phonons alone in PBEsol, at 300 K gives HfTi₂InB₂ (space group R3m, rhombohedral) an electronic mean free path ℓ at T = 300 K of 4.9 nm. phonons alone in PBEsol, at 300 K predicts that TiGe (space group Pnma, orthorhombic) has an electronic mean free path ℓ at T = 300 K of 16.5 nm. phonons alone in PBEsol, at 300 K gives BaMgAl2Si (space group I4mm) an electronic mean free path ℓ at T = 300 K of 8.4 nm. phonons alone in PBEsol, at 300 K predicts that ZrZnGa₂ (space group P4/mmm, tetragonal) has an electronic mean free path ℓ at T = 300 K of 15.1 nm.